DFT results

1. ZrO2 (amorphous), reaction Zr-O + H2 → Zr-H + H-O of one molecule with one Zr-O bond, lowest found in a search over such bonds: rev-vdW-DF2 on r²SCAN+rVV10 geometries (remark: the same calculation in r2SCAN+rVV10 missed its lab check on reaction energies; a learned potential made the glass; the search is unsure in glasses with a metal; the attacked bond doesn't fully break; includes a lasting rearrangement of the glass) energy of the product minus that of the free molecule plus the empty glass 0.50 eV
2. elementary step O3* + * → O2* + O* on Rh(211): optB88-vdW//rev-vdW-DF2 (remark: not checked against measurements) reaction energy relative to isolated adsorbed species, without coadsorbate interactions -2.83 eV
3. elementary step CH2CCHC(CH2)O* + * → CH2CCHCCH2* + O* on Mo(111): RPBE//rev-vdW-DF2 (remark: not checked against measurements) reaction energy relative to isolated adsorbed species, without coadsorbate interactions -0.46 eV
4. EtCp–SiH bond cleavage in adsorbed cyclo[C(CH2CH3)(SiH)CHCHCHCH] on Si-terminated NiSi2(111) (both fragments adsorbed): rev-vdW-DF2 (remark: not checked against measurements) reaction energy relative to isolated adsorbed species, without coadsorbate interactions 0.12 eV